Calculated properties

With HSEsol, we obtain for YScCu₂Ga₂ (P3̄m1, no. 164) an electronic density of states near the Fermi level (within about 0.2 eV) of 0.313 states/eV per atom, a GH of 67.72 GPa, a Young's modulus E in the Hill approximation of 164.8 GPa, a single-crystal elastic constant C11 of 224.2 GPa, a single-crystal elastic constant C12 of 62.56 GPa and a single-crystal elastic constant C13 of 37.32 GPa.
Calculations on LaCr₂Si₂C (P4/mmm, no. 123) (uniaxially strained by +1% along [001], zero transverse strain) with rMS-RPBEl yield an electronic density of states near the Fermi level (within about 0.2 eV) of 0.561 states/eV per atom, a strain energy of 1.295 meV/atom and a uniaxial stress σ (positive in tension) of 2.800 GPa.
Calculations on NiSi2 (Fm-3m) (-0.75% biaxial strain in the (110) plane) with HSE06 yield an electronic density of states near the Fermi level (within about 0.2 eV) of 0.236 states/eV per atom, an average vF of 7.486 10⁵ m/s, a strain energy of 0.784 meV/atom and a mean in-plane normal stress in the tension-positive convention of -1.458 GPa.
Calculations on LaCo₂B₂ (Fddd, no. 70) (cell parameters taken from YCo₂B₂) with r2SCAN+rVV10 (remark: doubtful: the average over energy may be far from the value at the Fermi level itself, and can even change the other way) yield an electronic density of states near the Fermi level (within about 0.2 eV) of 0.404 states/eV per atom.
With PBEsol, we obtain for Sc3TiIn4 (I4/mmm) (on the lattice of LuSc3In4) an electronic density of states near the Fermi level (within about 0.2 eV) of 0.796 states/eV per atom and a spin polarisation in the vicinity of the Fermi level of 11.94 %.
Calculations on V₂In (I4/mmm, no. 139) with MS-PBEl yield an electronic density of states near the Fermi level (within about 0.2 eV) of 0.678 states/eV per atom and an average vF of 3.595 10⁵ m/s.
Calculations on IrRhAl₄ (C2/m, no. 12) with MS0 yield an electronic density of states near the Fermi level (within about 0.2 eV) of 0.196 states/eV per atom.
With BEEF-vdW, we obtain for SrCdSi (P63/mmc) (on the lattice of SrZnSi) an electronic density of states near the Fermi level (within about 0.2 eV) of 0.284 states/eV per atom.